Simulation summary

Q: What does r²SCAN give for neutral Sc on the Cu site (Sc_Cu) in Ba3Sc2Cu2O5S2 in I4/mmm (periodic cell with 28 atoms)?
A: The mean outward shift of the defect site's first shell of neighbours is 0.072 Å and the largest shift of a host atom is 0.074 Å.

Q: What does AM05 give for the (101) surface of Nb5S4 in I4/m (12.5 Å film) (remark: doubtful: it includes the strain energy of another functional's geometry)?
A: The surface energy is 1.65 J/m2.

Task: estimate the HSE result for V3RuTe6 in R-3 (remark: not the ground state).
Answer: density of states within about 0.4 eV of the Fermi level 0.369 states/eV per atom, spin polarisation near the Fermi level 19.81 % and largest spin moment on one atom 2.546 μB

Q: What does HSE give for the (010) surface of Pb3S2Se in P21/m (6.3 Å film) (remark: doubtful: it includes the strain energy of another functional's geometry)?
A: The surface energy is 0.43 J/m2.

Task: estimate the HSE result for the Hf2ZrTiN4 (11-20) surface in P3m1 (d_slab = 6.2 Å) (remark: doubtful: it includes the strain energy of another functional's geometry).
Answer: surface energy 2.48 J/m2

Q: What does r²SCAN give for neutral C on the Si site (C_Si) in V10Si6C in P-31m (periodic cell with 34 atoms)?
A: The density of states within about 0.4 eV of the Fermi level is 0.638 states/eV per atom.

Q: What does HSE give for Au substituting for Mg in Ba2MgMoO6 in Fm-3m (1 in 4)?
A: The calculated gap between filled and empty levels is 0.000 eV.

Task: estimate the HSE result for a neutral C vacancy (site 5 of 7) in Hf3Nb3TiC7 in Cm (42-atom cell, from the pure elements) (remark: doubtful: it includes the strain energy of another functional's geometry).
Answer: formation energy 0.20 eV

Q: What does GGA-PBEsol give for LaIr2SnSb in P4/nmm?
A: The bulk modulus is 145 GPa.

Q: What does HSE give for C replacing N (C_N) (next to 5 Hf and 1 Ti) in Hf2TiN3 in P21/m (1/12 substitution)?
A: The density of states within about 0.4 eV of the Fermi level is 0.288 states/eV per atom.

Q: What does HSE give for the (100) surface of VCr2Mn in I4/mmm (4.0 Å film)?
A: The calculated band gap is 0.00 eV.

Q: What does SCAN+rVV10 give for the AcAt3 (0001) surface in P63/m (d_slab = 7.4 Å)?
A: The electron affinity is 3.37 eV.

Task: estimate the r²SCAN result for the Ti2TaMn3 (110) surface in P4/mmm (d_slab = 8.4 Å) (remark: doubtful).
Answer: magnetic moment 0.66 μB/atom

Task: estimate the B3PW91 result for CdHgTeS in Cc.
Answer: calculated band gap 1.13 eV

Task: estimate the HSE result for the InGa5N6 (100) surface in C2 (d_slab = 4.9 Å).
Answer: calculated smallest direct gap 2.359 eV

Q: What does MACE-MPA-0 (machine-learned potential) give for TlSbO4 in Cmmm?
A: The bulk modulus is 118 GPa.

Q: What does HSE give for neutral Li on the Si site (Li_Si) in Li2In2SiS6 in Cc (periodic cell with 44 atoms)?
A: The mean outward shift of the defect site's first shell of neighbours is 0.160 Å and the largest shift of a host atom is 1.419 Å.

Task: estimate the r²SCAN result for the (100) surface of YCo2Si2 in I4/mmm (3.8 Å film).
Answer: work function 4.22 eV

Q: What does r²SCAN give for Nb2TiMoC4 in I-4m2?
A: The density of states within about 0.2 eV of the Fermi level is 0.395 states/eV per atom.

Task: estimate the r²SCAN result for an atomically thin sheet of PtOF2 in Pca21 (2-layer).
Answer: electron effective mass 1.69 m_e

Task: estimate the r²SCAN result for GeSe2 in P3121.
Answer: formation energy -0.22 eV/atom
In the lab, GeSe2 (phase not stated) shows a formation enthalpy of -93.2 kJ/mol (298.15 K).

Q: What does r²SCAN give for the (110) surface of TiB in Pnma (5.4 Å film)?
A: The surface energy is 3.29 J/m2.

Task: estimate the r2SCAN-L result for C substituting for N in Hf3ZrN in Pm-3m (1 in 8).
Answer: density of states within about 0.4 eV of the Fermi level 0.905 states/eV per atom

Task: estimate the HSE06+D3 result for an atomically thin sheet of BiSb3S3Te3 in Pm (1 monolayer).
Answer: mean distance to the nearest neighbour 2.666 Å, height between the outermost atoms 7.811 Å, lattice constant a 4.082 Å and lattice constant b 7.220 Å